Task: estimate the r2SCAN+U result for henmilite (Ca2Cu[B(OH)4]2(OH)4) (P-1).
Answer: 2p orbital population per O atom (occupied states) 5.1 and normalized first moment of the occupied O 2p projected density of states about the VBM -3.78 eV